Calculated properties

cubic NiIrZnIn (F-43m, No. 216) by DFT-r2SCAN -> V/N 14.5 Å³/atom
tetragonal MgIn6Ga (P4/mmm, No. 123) by DFT-r2SCAN -> absolute value of the nuclear quadrupole coupling constant of gallium 4.79 MHz, highest-frequency Ga NQR line 2.39 MHz
tetragonal LaMo2Ge2C (P4/mmm, No. 123) by DFT-r2SCAN -> reflectivity at 450 nm 44 %, reflectivity at 550 nm 49 %, reflectivity at 633 nm 53 %, reflectivity at 650 nm 53 %
orthorhombic TiNb2Ge (Cmcm, No. 63) by DFT-r2SCAN -> titanium electric field gradient (Vzz) -4.15 ×10²¹ V/m², EFG asymmetry parameter η at the Ti site 0.35, absolute value of the nuclear quadrupole coupling constant of titanium 24.8 MHz, highest-frequency Ti NQR line 5.25 MHz, germanium electric field gradient (Vzz) -4.91 ×10²¹ V/m², EFG asymmetry parameter η at the Ge site 0.84